Calculated properties

SnAlZnSc [Pmmm]; GGA-PBEsol; volume per atom: 18.2 Å³ per atom
CrCu2GeSe4 [Pmn2_1]; GGA-PBEsol; heat of formation: -0.16 eV atom⁻¹